{"formula": "gas-phase dissociative ionization e⁻ + BMe2(dmp) → BMe(dmp)⁺ + CH3 + 2 e⁻", "case": "dmp: 3-dimethylaminopropyl", "xc": "CCSD(T)//ωB97X-D3(BJ)", "remark": "not checked against measurements", "minimum energy thermochemically required for the reaction at 0 K [eV]": 8.21}
{"formula": "the gas-phase ion-pair formation e⁻ + CoCp(C2Me2) → CoCp⁻ + MeC≡CMe⁺ + e⁻", "case": "C2Me2: 2-butyne", "xc": "PBE0-D3(BJ)//ωB97X-D3(BJ)", "remark": "not checked against measurements; a ground state's spin is unsure; a structure keeps a stray imaginary mode", "minimum energy thermochemically required for the reaction at 0 K [eV]": 10.40}
{"formula": "the gas-phase ion-pair formation e⁻ + MnCp(CO)2(NH3) → Mn(CO)2(NH3)⁺ + Cp⁻ + e⁻", "xc": "B2GP-PLYP-D3(BJ)//ωB97X-D3(BJ)", "remark": "not checked against measurements; spin-contaminated", "minimum energy thermochemically required for the reaction at 0 K [eV]": 8.80}
{"formula": "gas-phase dissociative ionization e⁻ + Sb(NEtMe)2(OH) → Sb(NEtMe)2 + OH⁺ + 2 e⁻", "xc": "PBE0-D3(BJ)//ωB97X-D3(BJ)", "remark": "not checked against measurements", "minimum energy thermochemically required for the reaction at 0 K [eV]": 16.48}